Formula; System; Functional; Remark; Result
c-BP; As_P, in the growth that favours it most, with chemical potentials relative to the elements of 0 eV for As and -0.7 eV for P; r2SCAN with HSE06 band edges; not checked against measurements; "formation energy (charge 0, Fermi level at VBM) 0.17 eV; defect formation energy at mid-gap 0.17 eV"
gaseous Sc(SiMe3)Cl2; name: dichloro(trimethylsilyl)scandium; ωB97M-V without VV10//ωB97X-D3(BJ); -; μ 1.12 D
dissociative electron attachment to gas-phase CHFCl2 yielding CFCl2⁻ + H; -; B2GP-PLYP-D3(BJ)//ωB97X-D3(BJ); not checked against measurements; thermochemical threshold at 0 K 2.07 eV
H-covered Si(001)-2×1 with rebonded SB steps; reaction SiCl2(g) + H* → SiHCl2* (insertion in a surface bond) at a surface Si atom that is rebonded to a step, 4.73 nm² cell; transition-state theory on RPBE//r2SCAN+rVV10; not checked against measurements; "log₁₀ of the rate of crossing the barrier from the gas, per free site, in s⁻¹, at p = 1 Torr and T = 400 °C -3.1; log₁₀ of the rate of crossing the barrier from the gas, per free site, in s⁻¹, at p = 1 Torr and T = 600 °C -2.0; log₁₀ of the rate of crossing the barrier from the gas, per free site, in s⁻¹, at p = 1 Torr and T = 800 °C -1.3; log₁₀ of the rate of crossing the barrier from the gas, per free site, in s⁻¹, at p = 1 Torr and T = 1000 °C -0.8"
gas-phase reaction [Ge(OEt)2]2 → 2 Ge(OEt)2; -; a collision-limit estimate on PBE0-D3(BJ); not checked against measurements; "log10 of the upper limit to the high-pressure-limit rate constant (s⁻¹) at 200 °C 8.3; log10 of the upper limit to the high-pressure-limit rate constant (s⁻¹) at 300 °C 10.3; log10 of the upper limit to the high-pressure-limit rate constant (s⁻¹) at 400 °C 11.7"
reaction MoI4(g) + Si3H8(g) → MoSi2(s) + SiI4(g) + 4 H2(g); -; RPBE//rev-vdW-DF2; this method missed its lab check, putting depositions too far uphill; "ΔEel for the reaction -2.79 eV; free energy of reaction, ΔGr, at 200 °C and a partial pressure of 1 bar for each gas -4.05 eV; free energy of reaction, ΔGr, at 300 °C and a partial pressure of 1 bar for each gas -4.28 eV; free energy of reaction, ΔGr, at 400 °C and a partial pressure of 1 bar for each gas -4.52 eV"
the reaction Ti(CH3CH(CH3)O)4* + H* → Ti(CH3CH(CH3)O)3* + CH3CH(CH3)OH* on N/Ti-terminated TiN(100); -; harmonic transition-state theory on RPBE//rev-vdW-DF2; "the saddle is only one stage's, and another may be higher; DFT didn't follow the whole path"; "log10 of the forward rate coefficient in s⁻¹ per surface site at 200 °C, for unit coverages of the reactants 0.4; log10 of the forward rate coefficient in s⁻¹ per surface site at 300 °C, for unit coverages of the reactants 2.9; log10 of the forward rate coefficient in s⁻¹ per surface site at 400 °C, for unit coverages of the reactants 4.6; lg(k_rev/s⁻¹) at 300 °C, site-normalised, unit coverages 4.7"
reaction CH3C(CH)CH2* + O* → CH3C(CH)CH* + OH* on the W(110) surface; -; RPBE//rev-vdW-DF2; -; activation energy Ea (reference: reactants adsorbed separately) 1.34 eV
gas-phase ion-pair formation e⁻ + V(OiPr)2 → V(OiPr)⁺ + OiPr⁻ + e⁻; -; PBE0-D3(BJ)//ωB97X-D3(BJ); not checked against measurements; thermochemical threshold at 0 K 9.41 eV
a free-standing (010) film of 6 cation layers cut from monoclinic (P21/c) Hf0.5Zr0.5O2; Hf and Zr in alternate planes, with 1 H2O taken up on each face per 27 Å² cell; HSE06 on r2SCAN+rVV10 geometries; not checked against measurements; formation energy relative to monoclinic P21/c bulk and gas-phase H2O at 0 K 176.3 meV per cation
Ta at the coincidence interface of Ru(0001) with Ta-terminated WC-type TaN(0001); one solute atom per 1.01 nm², matched at 16:13 surface cells, rotated by 13.9°, TaN strained by 2.2% and 2.2%; r2SCAN; "not checked against measurements; an idealized interface, with no sites tried inside the TaN; the host has moments that may be an artifact; the conductor would break within itself first"; surface segregation energy E_seg^surf relative to substitution in bulk Ru, solute on the TaN fracture surface (negative if bound) 1.72 eV
low-density a-InGaZnO4 (ρ = 4.75 g/cm³); "In atom (bonded to 5 O; 2.76 Å from the defect) at interstitial H (charge -1; as a hydroxyl; nearest metals Zn at 2.3 Å, Ga at 2.3 Å, In at 2.6 Å, In at 2.8 Å and In at 2.8 Å)"; LAK on r2SCAN geometries; "such values missed their lab check, which had only other elements; a learned potential made the glass; it may ionize in a larger cell; metals trap two of the electrons, and in HSE06 such forms are almost never as stable as charge +1; includes a lasting rearrangement of the glass"; ¹¹⁵In C_Q 221 MHz
amorphous SiO2 of ordinary density, built by bond switching; one NH3 molecule, at one cell's bottleneck, in a ring of 7 Si and 7 O atoms, centred 2.33 Å from the nearest atom of the undisturbed glass, closest contact H to O 1.99 Å; transition-state theory on r2SCAN+rVV10; "not checked against measurements; the glass is a bond-switching model; may hold only below about 10^1 Pa; uncertain by an order of magnitude or more; a real film may be far more permeable"; common logarithm of that cell's permeation coefficient in mol/(m s Pa) for a dilute gas at 25 °C -25.4
amorphous ternary oxide containing gallium and zinc in a mole ratio of 1 to 2; "Zn atom (bonded to 4 O; 3.71 Å from the defect) at interstitial H (charge -1; as a hydroxyl; nearest metals Ga at 2.3 Å, Ga at 2.5 Å, Ga at 2.6 Å, Zn at 3.1 Å and Zn at 3.1 Å)"; r2SCAN; "not checked against measurements; a learned potential made the glass; metals trap two of the electrons, and in HSE06 such forms are almost never as stable as charge +1; without the cell's charged background, about 0.2 eV higher per unit of positive charge; with the core hole its sign may differ"; "initial-state Zn 1s binding energy relative to the average for zinc in the defect-free film -0.01 eV; initial-state ΔBE(Zn 1s) vs. the same atom without the defect -0.12 eV"
the aqueous cleavage of the Ga-O bond of GaF2(H2O)-OGa(OH)2(H2O) (a cluster model of Ga2O3) by HF2⁻; 3 further explicit waters, etchant at 1 mol/L, a path on which the metal first binds the new group; LC-ωPBE-D3(BJ)/SMD//B3LYP-D4; "this method missed its lab check; includes the metal's uptake of water; the metal may hold too few waters; forms with a further bridge, which can be much lower, were left out"; relative Gibbs energy of the post-reaction complex (25 °C, separated reactants as zero) -22.7 kJ mol⁻¹
Ca-doped tetragonal (P42/nmc) ZrO2 with Ca on 3.12% of cation sites and compensating vacancies on 1.56% of O sites; clamped to the polar phase's (001) plane at +1% biaxial strain, in its own lowest orientation, one quasi-random Zr31CaO63 cell; LDA; the same calculation in r2SCAN+rVV10 missed its lab check; "εr^S (static, mean) 52.4; static permittivity normal to the film at fixed strain, with its fourfold axis in the film's plane 65.2; smallest principal component of the clamped static dielectric tensor 20.5; intermediate principal static dielectric constant at constant strain 63.2; largest eigenvalue of the static dielectric tensor at fixed strain 73.5"